With PBEsol on r²SCAN+rVV10 geometries, we obtain for a free-standing Hf0.5Zr0.5O2 slab (parent phase: polar orthorhombic Pca21, orientation: (011), cation layers: 4) (polar axis c, Hf and Zr in alternate planes, 1×2 cell, with 1 × (O²⁻ added on the positive face and O²⁻ taken off on the negative face) per 75 Å² cell, faces named by its polarization as cut) (remark: not checked against measurements) an energy of the crystal that it was cut from relative to the bulk monoclinic (P21/c) phase of 55.2 meV per cation.

With PBEsol on r²SCAN+rVV10 geometries, we obtain for a free-standing HfO2 slab (parent phase: polar orthorhombic Pca21, orientation: (101), cation layers: 8) (c-axis polarization, 3 NH3 added to each side of the slab, in-plane cell area 36 Å²) (remark: not checked against measurements) an energy of the crystal that it was cut from relative to the bulk monoclinic (P21/c) phase of 60.0 meV per cation.